At the r2SCAN+rVV10 level, the reaction SiH2I2 → SiH2I* + I* (opening one of the surface's Si-Si bonds) on H-passivated Si(100)-2×1 with each dimer atom bonded to one H (supercell area of 1.18 nm²) shows a length of the new Si-Si bond in the product of 2.36 Å and a length of the new I-Si bond in the product of 2.48 Å.